Simulation summary

formula & symmetry & theory & V/N [Å3/atom] \\
\hline
Cd$_{2}$SnSiN$_{4}$ & Pc, monoclinic & SevenNet-0 (machine-learned potential) & 14 \\